Simulation summary

MACE-MPA-0 (machine-learned potential) predicts that CdGaAsSe (space group R3m) has a formation energy from the elements of -0.44 eV per atom.
optB88-vdW gives Cu3Ti-type SnCu3 a density of electronic states g(E) within roughly 0.2 eV on either side of the Fermi level of 0.263 states/eV per atom.
PBEsol+SOC predicts that ZrIrCoAl (space group F-43m) (+2.4% biaxial strain in the (001) plane, other dimensions held) has a net magnetic moment μ of 0.25 μB per atom.
rev-vdW-DF2 predicts that Ag2Hf (space group P4/nmm, no. 129) has a cell volume per atom of 18.8 Å^3/atom.
DFT (PBEsol) predicts that InKS (space group Pnma, no. 62) has a θ_D^el of 190.8 K.
PET-OMAD-S (machine-learned potential) predicts that Cd2MgSe3 (space group Cmc21, no. 36) (-1% biaxial strain parallel to (001)) has a total energy per atom referenced to zero strain of 1.353 meV per atom and a direction-averaged in-plane stress σ_ip (positive for tension) of -0.779 GPa.
DFT-LDA predicts that AlGaBP3 (space group P3m1, no. 156) has an electron effective mass of 0.39 m0.
r2SCAN meta-GGA gives HfWO4 (space group Imm2, no. 44) (same cell size and shape as WTiO4) (remark: without LO-TO splitting) a highest-frequency Γ mode without LO–TO splitting of 993 cm^-1.